Computed values

DFT (r2SCAN) run on amorphous oxide with a metal composition of In:Ga:Zn = 1:3:6, O atom (bonded to 1 Ga and 3 Zn at 1.87 to 2.24 Å), defect-free, quenched sample 7 (remark: such values missed their lab check; a learned potential made the glass; the sign means little, as η is near 1) finished: C_Q(¹⁷O) = 3.08 MHz, asymmetry η_Q of the quadrupole coupling tensor = 0.91